| formula | space group | system | theory | remark | result |
|---|---|---|---|---|---|
| MgAgCl3 | R-3 | - | GGA-PBEsol | - | bulk modulus 44 GPa |
| TaRu2Fe | Fm-3m | (110) surface, 4.3 Å film | vdW-DF2 | - | surface energy 1.92 J m⁻² |
| Mg2CdZnO4 | P4/mmm | - | r2SCAN meta-GGA | - | lattice parameter along the a axis 4.392 Å; lattice parameter c 8.754 Å |
| Co2Ni | - | (001) film, about 10 Å thick ({100} on the underlying cubic axes) | PBEsol+DMFT | - | largest paramagnetic-state d-shell local moment at long times 1.572 μB; largest instantaneous d-shell magnetic moment 1.855 μB |
| Ga6AlSb7 | Imm2 | In substituting for Ga (site 2 of 3), 1 in 12 | revM11 | - | calculated max. energy gap near E_F 4.559 eV; calculated ε(lowest unoccupied) − ε(highest occupied) 4.559 eV |
| SrRhBi | P21/m | (100) face, 10.9 Å slab | r2SCAN meta-GGA | - | work function 3.07 eV |
| ilmenite-type MgTiO3 | - | Ge(O), 1-in-24 replacement | MN15 | - | calculated ε(lowest unoccupied) − ε(highest occupied) 3.428 eV |
| Ag5Al | Cmmm | neutral Vac(Ag) (site 3 of 3), 36-site supercell, μ_Ag at the Ag-rich limit | r2SCAN+rVV10 | doubtful: it includes the strain energy of another functional's geometry | defect formation enthalpy ΔH_f 0.99 eV |
| Cd4SSe3 | P3m1 | neutral S vacancy (site 1 of 2), 48-atom cell | PBE0 | - | calculated max. energy gap near E_F 2.133 eV; calculated ε(lowest unoccupied) − ε(highest occupied) 2.133 eV |
| AgCu2SbSe4 | I-42m | neutral Ag(Se), 32 atoms per supercell | HSE06 hybrid DFT | - | N(E) within ~0.4 eV of E_F 0.188 states/eV per atom |
| ZrNbTe4 | P-3m1 | neutral Te(Nb), 24 atoms per supercell | r2SCAN+D3(BJ) | - | N(E) within ~0.4 eV of E_F 0.479 states/eV per atom |
| Pt3In | P63/mmc | neutral In vacancy, 24-atom cell | HISS | - | N(E) within ~0.4 eV of E_F 0.681 states/eV per atom |
| ZrPt2Se6 | P-3m1 | substitutional vanadium impurity at the Zr site, 1-in-4 replacement | PET-OMat-S (machine-learned potential) | doubtful: it includes the strain energy of another functional's geometry | substitutional energy 2.43 eV |
| Ba2GeAs2 | P21/c | Se substituting for As (site 2 of 2), 1 in 16 | GGA-PBEsol | doubtful: the moment doesn't fit the electron count, so bands are partly filled on this k-mesh | net magnetic moment of the simulation cell (spin only) 0.825 μB; largest single-site spin moment (m_max) 0.063 μB |
| In5Al2NP6 | Cm | - | r2SCAN meta-GGA | - | ΔE_f -0.39 eV/atom |
| Ru5Ni | R32 | (10-10) surface, 4.0 Å film | HSE06 hybrid DFT | - | calculated VBM–CBM gap 0.00 eV |
| InAl4PAs4 | R3m | Se(As) (site 3 of 4), 1-in-16 replacement | HSE06 hybrid DFT | - | substitutional energy 0.67 eV |
| Hf5SnSb2 | I4/mcm | (101) face, 7.5 Å slab | r2SCAN meta-GGA | - | surface energy 1.34 J m⁻² |
| Li2SiSe2S | Cmc21 | - | GGA-PBEsol | - | bulk modulus 34 GPa |
| Sc2Pt2In | P4/mbm | (101) face, 12.1 Å slab | r2SCAN meta-GGA | - | surface energy 1.45 J m⁻² |
| Rb2RuI6 | Fm-3m | (111) face, 19.1 Å slab | HSE06 hybrid DFT | - | largest single-site spin moment (m_max) 1.740 μB |
| SrNbNO2 | I4cm | - | HSE06 hybrid DFT | - | V/N 13.3 A^3/atom |
| Ca3MgIn | Cmcm | - | HSE06 hybrid DFT | - | calculated VBM–CBM gap 0.00 eV |
| Be2Nd2SiO7 | P-421m | (100) surface, 3.7 Å film | GGA-PBEsol | - | surface energy 1.20 J m⁻² |